Computed values

| Compound | Space group | System | Method | Remark | Result |
|---|---|---|---|---|---|
| diamond cubic Si | Fd-3m | complex formed by a substitutional selenium impurity and a substitutional tellurium impurity, minimum-energy configuration at every charge state | DFT-HSE06 | - | ε(+2/+1) − E_VBM at ΔV/V = -1.5% (hydrostatic) 0.747 eV; ε(+2/+1) − E_VBM at ΔV/V = +1.5% (hydrostatic) 0.768 eV; E_v-referenced +2/+1 charge-state transition energy at -2% biaxial strain in the (001) plane, most favourable orientation 0.597 eV; E_v-referenced +2/+1 charge-state transition energy at +2% biaxial strain in the (001) plane, most favourable orientation 0.555 eV; ε(+2/+1) − E_VBM for the lowest-energy orientation under [110] uniaxial stress at -1% strain 0.684 eV; ε(+2/+1) − E_VBM for the lowest-energy orientation under [110] uniaxial stress at +1% strain 0.733 eV |
| alpha-Al2O3 | R-3c | vanadium (V, which isn't a vacancy) on Al's site, in its lowest form at each charge | DFT-HSE06 | the supercell may bias an open shell's anisotropy; not checked against measurements | ε(+1/0) − E_VBM at ΔV/V = -1.5% (hydrostatic) 2.720 eV; ε(+1/0) − E_VBM at ΔV/V = +1.5% (hydrostatic) 2.657 eV; ε(+1/0) − E_VBM at -2% biaxial (001) strain 2.718 eV; ε(+1/0) − E_VBM at +2% biaxial (001) strain 2.444 eV; ε(+1/0) − E_VBM for the lowest-energy orientation under [100] uniaxial stress at -1% strain 2.710 eV; ε(+1/0) − E_VBM for the lowest-energy orientation under [100] uniaxial stress at +1% strain 2.659 eV |